1. La₂CuPd₅Ni₄ (Cmmm): MACE-MPA-0 (machine-learned potential) (remark: doubtful: the cell and its end members may not have kept one structure) energy of mixing from LaPd3Ni2 and LaCu3Ni2 in the P6/mmm structure -19.92 meV/atom